Computed values

substitutional B on the Si site with added H near the SiO$_{2}$/4H-SiC{0001} interface, d = 3.7 Å into 4H-SiC, interface 1: SiO$_{2}$/Si-face 4H-SiC(0001) / DFT-HSE06 (remark: one site in one model; not checked against measurements) / H binding energy, interstitial reference 7.0 Å into the 4H-SiC (positive = bound), p-type limit with E$_{F}$ at the 4H-SiC VBM 2.31 eV / hydrogen binding energy (> 0 if bound) relative to the interstitial 7.0 Å within 4H-SiC, E$_{F}$ at mid-gap of 4H-SiC 2.68 eV / H binding energy, interstitial reference 7.0 Å into the 4H-SiC (positive = bound), n-type limit with E$_{F}$ at the 4H-SiC CBM 0.00 eV